| compound | functional | remark | calculated slab band gap [eV] |
|---|---|---|---|
| amorphous-SiO2/mostly crystalline HfO2 interface with a layer of beryllium oxide | r2SCAN with HSE06's opening | a learned potential made the glass | 4.925 |